rev-vdW-DF2 run on SiH₂Cl_ad on the Si-terminated (112) facet of tetragonal MoSi₂ in the presence of 16.9 preadsorbed silicon atoms per nm², slab area 1.24 × 10⁻¹⁴ cm² per cell (remark: the surface itself rearranges; the layer rearranges into a lower form than its reference; the layer has a lower arrangement that the search missed) finished: net Bader charge on the adsorbate = -0.09 e, work function change on adsorption = -0.15 eV, highest harmonic wavenumber of the adsorbate = 2156 cm-1
r2SCAN+rVV10 run on Rh(111) with adsorbed PH₃ and no other surface species or termination layer, undissociated, 1.01 molecules/nm² (remark: at best metastable, as a reacted form is lower in r2SCAN+rVV10) finished: net Bader charge on the adsorbate = 0.28 e, work function change on adsorption = -0.68 eV